DFT results

Compound & System & Theory & Remark & ZPE correction to the activation energy from the adsorbed state [eV] & Zero-point vibrational energy (ZPVE) contribution to the transition state energy relative to isolated reactants [eV] & Zero-point vibrational energy (ZPVE) correction to the pre-reaction adsorption energy [eV] & ZPE correction to the reaction energy (separated reactants → separated products) [eV] \\
\hline
SiO$_2$ (amorphous, F coverage 4.1 nm⁻²) & etch step (*O)SiF3 + COF2(g) → *OCOF + SiF4(g) (COF2 breaking the last Si-O back bond; once the site has reacted with 1 HF), reacting Si initially has nearest neighbors F at 1.56, 1.57 and 1.57 Å and O at 1.61 Å and loses its bond to the one at 1.61 Å, 1.45 nm² cell & r²SCAN+rVV10 & one patch of a glass that a learned potential made; one site of one small amorphous model; the surface is metastable, as it has a lower form & 0.01 & 0.03 & 0.02 & 0.00 \\